Q: What does DEVSIM, from AMSET on r2SCAN's bands give for Pb2Se5 (#18) (carriers: electrons, level: amset, length: 12, thickness: 3, oxide: 0.7, gates: 2, supply: 0.6, off: -8)?
A: The on-current of the n-type transistor is 446 μA/μm.